Computed values

* Ti on Si's site in a stack of amorphous SiO2 between Ru(0001) electrodes with 1.1 more O per nm², 2.6 Å from the electrode's outer plane at interface 1, at a site bonded to 4 O, 10.5×10¹³ per cm²: DFT (PBEsol) (remark: one site in one model; not checked against measurements) formation energy at the electrode's Fermi level (against hcp Ti and Si) -1.04 eV
* the reaction MoO2(NH)Br* → MoO2NBr* + H* on Mo/N-terminated β-Mo2N(001): rev-vdW-DF2 (remark: this method puts whole depositions too far uphill; the program warned about an electronic state) surface reaction energy ΔE, each adsorbate in its own cell 0.30 eV
* α-cristobalite SiO2(101) with 4.9 single silanols per nm², Si atom (in H2ISi; bonded to 2 H and I, and to O of the surface) of the adsorbed product of the step O-H* + SiH2I2 → O-SiH2I* + HI, coverage 0.61 per nm²: HSE06 ΔSCF on r2SCAN+rVV10 geometries (remark: its lab check passed, but had no case like this; the product may have lower forms) binding energy Eb of the silicon 2p3/2 level with respect to the vacuum level of the surface without adsorbates (calibrated to one measured line) 107.89 eV, Si 2p3/2 BE shift from the substrate signal -0.80 eV
* CH2N on tetragonal MoSi2(112) with Si termination: RPBE//rev-vdW-DF2 (remark: the same calculation in rev-vdW-DF2 missed its lab check) formation energy E_f with respect to gaseous CH4, NH3 and H2 1.73 eV
* gaseous GeMe2(OiPr), name: isopropoxodimethylgermanium: ωB97M-V//ωB97X-D3(BJ) (remark: not checked against measurements) adiabatic electron affinity (AEA) 1.61 eV
* Cu(111) (clean surface), reaction C5H7O2* + H2O → Hacac + OH* at a full inhibitor layer of acetylacetone (enol) (bound by Hacac → C5H7O2* + ½ H2; 2.7 per nm²), 1.48 nm² of surface per supercell: r2SCAN+rVV10 (remark: this method missed its lab check on layers' densities and losses; from a constrained structure, not a true saddle) apparent activation energy relative to the separated reactants -0.08 eV
* the first intermediate in the aqueous cleavage of the Si-O bond of SiF2-O in the ring SiF2O(SiH2O)2 (a cluster model of strained SiO2) by acid hydrolysis with H3O⁺, 3 further explicit waters, etchant at 1 mol/L, associative path; at this point: adduct: B3LYP-D4/C-PCM Si–O(leaving group) distance 1.704 angstrom
* amorphous Ta2O5 surface bearing 4.7 OH groups per nm², reaction Ru(tmm)(CO)3 → Ru(tmm)(CO)2* + CO (Ru(tmm)(CO)3 = tricarbonyl(trimethylenemethane)ruthenium) at a full inhibitor layer of acetic acid (bound by AcOH + OH* → C2H3O2* + H2O; 3.9 per nm²), less one molecule per cell,, 1.27 nm² of surface per supercell: HSE06-D3(BJ)//r2SCAN+rVV10 (remark: not checked against measurements; one patch of a glass that a learned potential made; other bonds change too; the slab has a lower form) reaction energy to the adsorbed products, relative to the separated reactants 0.25 eV, reaction energy to the fully separated products, referenced to the separated reactants 0.41 eV
* alpha-Al2O3 (space group R-3c), C on Al's site next to a vacancy of Al, charge -1, spin 1/2, about C1 symmetry, nucleus: Al with 6 O at 1.84 to 1.98 Å, 1.87 Å from the atom with the most spin: DD-PBE0 on HSE06 geometries e²qQ/h of ²⁷Al -2.10 MHz, Voronoi spin population of the atom -0.005 electrons
* gaseous Hf(MeCp)2⁻, quartet, anion of: bis(methylcyclopentadienyl)hafnium: PBE0-D3(BJ)//ωB97X-D3(BJ) (remark: more diffuse functions might bind the anion more) Eel(doublet) − Eel(quartet) 0.21 eV
* one Y atom on free-standing monolayer 1H-MoS2 with one Mo vacancy, at the transition state for passing through: r2SCAN+rVV10 distance from the sheet's mid-plane 2.24 angstrom, atoms-in-molecules (AIM) charge on Y 1.93 e, μ_Y (Hirshfeld) 0.05 Bohr magnetons, net spin magnetization 3 Bohr magnetons, shortest yttrium–sulfur distance 2.46 angstrom, E_def of the sheet 1.36 eV
* reaction Ru(tmm)(CO)3* + O* → Ru(tmm)(CO)2* + CO2* on Ru(10-15), tmm: trimethylenemethane: harmonic transition-state theory on rev-vdW-DF2 (remark: this method missed its lab check on barriers; the path may rise further; only an estimate, as no saddle converged) log10 of the forward rate constant in s⁻¹ at 200 °C, per site at unit coverages 0.8, log10 of the forward rate constant in s⁻¹ at 300 °C, per site at unit coverages 2.9, log10 of the forward rate constant in s⁻¹ at 400 °C, per site at unit coverages 4.5, 300 °C reverse rate constant per site at unit coverages, log10(k/s⁻¹) 3.1
* gaseous [In(NEt2)]2: PBE0-D3(BJ) interatomic distance between the central indium atom and the nitrogen atom of the ligand 2.375 angstrom, IAO partial charge of the central In atom 0.33 e, QTAIM atomic charge q(In) at the central atom 0.62 e, M–M distance, where M is the central atom 3.623 angstrom
* V_O near the a-SiO2/a-InGaZnO4 interface, model 2, interface 1, depth 0.4 Å into a-SiO2, CN(In) = 2, CN(Si) = 1: hybrid DFT (HSE06) (remark: one site in one model; a metastable level; includes a wider rearrangement of the stack; this method missed its lab check) +2/+1 trap level above the valence band edge of amorphous InGaZnO4 1.72 eV, trap level (+2/+1) below EC of a-InGaZnO4 0.91 eV, +2/+1 trap level above the valence band edge of amorphous SiO2 3.16 eV, trap level (+2/+1) below EC of a-SiO2 4.31 eV, +1/0 trap level above the valence band edge of amorphous InGaZnO4 1.39 eV, trap level (+1/0) below EC of a-InGaZnO4 1.24 eV
* Er-doped zinc-blende GaN (33.3% of cations replaced), fully relaxed Ga32Er16N48 supercell, one special quasi-random structure: r2SCAN+rVV10 (remark: not checked against measurements) cell length a 4.720 angstrom
* diffusion of the Ti self-interstitial along the coincidence interface of C54 TiSi2(001) with two sheets of graphene, matched at 1:4 surface cells, rotated by 0.1°, graphene strained by -2.8% and -3.4%, with a the shortest axis and c the longest: RPBE+D4 (remark: the same calculation in r2SCAN missed its lab check; an idealized interface; the defect's lowest form includes an antisite, and might come apart; its dispersion energy is unsure) ΔE_seg (reference: same defect in bulk TiSi2, negative = segregation favored) -3.86 eV
* gaseous WCl2(OH), name: dichloro(hydroxo)tungsten: ωB97M-V//ωB97X-D3(BJ) (remark: the doublet is spin-contaminated, so the true gap may differ much) Eel(doublet) − Eel(quartet) 0.34 eV
* the gas-phase reaction Ca(dmae)2 → Ca(dmae) + dmae, dmae: 2-dimethylaminoethoxo: a collision-limit estimate on r2SCAN-D4//PBE0-D3(BJ) (remark: not checked against measurements) log10 of an upper bound on the high-pressure rate constant in s⁻¹ at 200 °C -25.2, log10 of an upper bound on the high-pressure rate constant in s⁻¹ at 300 °C -17.1, log10 of an upper bound on the high-pressure rate constant in s⁻¹ at 400 °C -11.5
* Pca2₁ Hf0.5Zr0.5O2 with 3.12% Mg on cation sites, compensated by vacancies on 1.56% of O sites, (001) film, +2% biaxial strain, Zr16Hf15MgO63 SQS cell, homogeneous polarization switching with polar and spacer layers interchanged: DFT-LDA (remark: the same calculation in r2SCAN+rVV10 missed its lab check; real films switch at far lower fields) forward intrinsic coercive field (maximum-slope estimate from the switching path) 27.8 MV/cm, backward-switching intrinsic Ec, from the steepest gradient of the energy–polarization path 21.8 MV/cm
* TiN(100)-supported Fe_3 cluster (bare support), most stable isomer lying flat on the surface: r2SCAN+rVV10 minimum Fe-Fe interatomic distance in the cluster 2.28 angstrom, nearest-neighbor distance to a surface N atom 1.84 angstrom, overall charge state of the cluster from Bader charge analysis 0.20 e, Hirshfeld-partitioned net spin moment on the supported cluster 9.4 Bohr magnetons, E_adh (vs. isolated cluster at its as-adsorbed geometry, positive if bound) 5.56 eV
* atomic Cl adsorbed on Si-terminated CoSi2(111) precovered with 6.3 CH2CHCH2 per nm², 1.12 nm² cell: RPBE//rev-vdW-DF2 (remark: the same calculation in rev-vdW-DF2 missed its lab check on clean surfaces; the surface itself rearranges; the layer rearranges into a higher form than its reference, and a lower one may exist; the search may have missed a lower arrangement of the layer) adsorbate binding energy (negative = attractive) -2.86 eV, change in adsorption energy relative to the clean surface (positive = weaker binding) -0.12 eV
* first transition state in the aqueous oxidation of the Si-H bond of Si(OSiH3)3-H (a cluster model of silicon's native oxide) by H2O2 with NH3, 3 further explicit waters, etchant at 1 mol/L, its parts already together, multistep oxidation; at this point: Si-O forms: B3LYP-D4/C-PCM Si–H(leaving group) distance 1.458 angstrom, magnitude of the imaginary frequency ν‡ 66 1/cm, r(Si–O, forming) 2.591 angstrom, angle between the incoming and leaving groups at the reaction center 73 °
* BHCl2(a) → BHCl(a) + Cl(a) on the Rh(211) facet: r2SCAN+rVV10//rev-vdW-DF2 (remark: not checked against measurements; the slab's lower magnetic state isn't used) surface reaction energy ΔE, each adsorbate in its own cell -1.19 eV
* interstitial O in amorphous Ga2O3, at a site where it rests at charge 0 as a peroxide ion, with O bonded to Ga at 1.93 Å, Ga at 1.95 Å, and O bonded to Ga at 1.93 Å, Fermi level at the conduction band minimum, against ½O2: hybrid DFT (HSE06) (remark: a learned potential made the glass; not checked against measurements, and a related check on crystals missed; one site in one model) formation energy at charge 0 1.05 eV, formation energy at charge -2 -1.43 eV
* Nb3Be2 (space group P4/mbm), r2SCAN structure: HSE06 + Boltzmann transport with a constant mean free path (remark: the same calculation in r2SCAN missed its lab check) low-field Hall coefficient R0 for H ∥ a at T = 295 K 1.34 ×10⁻¹⁰ m³/C, ordinary Hall resistivity per unit field ρH/B at 295 K for weak B along c (negative for electron-like conduction) 3.70 ×10⁻¹⁰ m³/C, ordinary RH at 295 K (low-field limit, directional average, negative if electron-like) 2.13 ×10⁻¹⁰ m³/C
* W at the bcc Mo Σ9 (114)[1-10] symmetric tilt GB, substitutional at a Mo site 3.6 Å from the GB plane, one solute per 0.84 nm²: DFT (r2SCAN) (remark: this method missed its lab check) E_seg relative to a substitutional site in bulk Mo (negative if bound) 0.03 eV
* transition state of the gas-phase ligand exchange Ni(CH2CHCH2)Cp + SiH3N(CH3)2 → Ni(N(CH3)2)Cp + SiH3CH2CHCH2, along the triplet reaction coordinate: ωB97X-D3(BJ) magnitude of ν_imag 230 1/cm, sum of Hirshfeld charges on the atoms of the first reactant 0.18 e, sum of atomic spin populations over the first reactant 1.90
* isolated system of one neutral iodine atom and one neutral rhenium atom, state: lowest found, energy reference: free atoms: scalar-relativistic CCSD(T) (remark: not checked against measurements) E_int at R = 0.5 Å 4245.7 eV, E_int at R = 0.6 Å 2347.1 eV, E_int at R = 0.7 Å 1354.0 eV, E_int at R = 0.8 Å 806.0 eV, E_int at R = 0.9 Å 501.2 eV, E_int at R = 1 Å 321.7 eV
* beta-Si3N4, magnesium dopant on a silicon site, charge -1, Cs symmetry, local vibrational mode: the 3rd highest of 3, mostly of atoms other than the defect's Mg, in a phonon gap: PBEsol at r2SCAN's lattice (remark: its lab check passed, but had no case like this; may lie within the host's longitudinal optical band) harmonic vibrational frequency 763 1/cm
* the (323) twin boundary in θ-CuAl2: DFT (PBEsol) (remark: not checked against measurements; sensitive to the k-points) grain boundary energy 0.423 J/m^2
* cubic CaF2, vacancy–oxygen defect pair (V(F)–O(F)), charge 0, atom: O with 4 Ca at 2.21 to 2.29 Å and 4 F at 2.85 Å, part of the defect: DFT (r2SCAN) O Bader charge q (ground state) -1.46 e
* the gas-phase dissociative ionization e⁻ + MgI → Mg⁺ + I + 2 e⁻: PBE0-D3(BJ)//ωB97X-D3(BJ) (remark: not checked against measurements) thermodynamic threshold (T = 0 K) 9.62 eV